Simulation summary

HSE06 hybrid DFT run on InScAl2N4 (space group #156) finished: calculated direct gap E_g,dir = 2.679 eV
DFT (PBEsol) run on ZrTiSi4 (space group Amm2), +1% biaxial strain in the (001) plane finished: density of states N(E) averaged over approximately E_F ± 0.2 eV = 0.251 states/eV per atom